RPBE ΔSCF on r²SCAN+rVV10 geometries gives a surface Ir atom (bonded to 9 Ir, and to Co of the adsorbate; 0.1 Å above the adsorbate-free surface's top heavy atom) beside intact adsorbed CoCp2 on uncovered (111) face of iridium (at a coverage of 0.98/nm²) (remark: its lab check passed, but had no case like this; partly dissociated, with a bond stretched by over 18%) an Ir 4f7/2 binding energy (referenced to the Fermi level, calibrated to one measured line) of 60.37 eV and an Ir 4f7/2 BE shift from the substrate signal of -0.44 eV.